According to r²SCAN, the (101) surface of MnP-type MoAs in Pnma has a surface energy of 1.13 J/m2.

At the the study of a defect (r²SCAN, along one configuration coordinate) level, Cr on Zr's site in ZrO2 in Pca21 shows a width of the defect's emission band at half its height, at 300 K of 0.72 eV and a defect's Huang-Rhys factor of 16.8.